According to r2SCAN+D3(BJ), a (10-11)-oriented surface of Lu₂O₃ (lutetium oxide) (R-3c, No. 167) (9.2 Å slab) has an ionization potential of 5.2 eV.